Simulation summary

The (11̄0) facet of Ge5 O24 S1 Zn12 (P1) was studied in r2SCAN meta-GGA, where its surface energy per unit area equals 0.90 J/m2.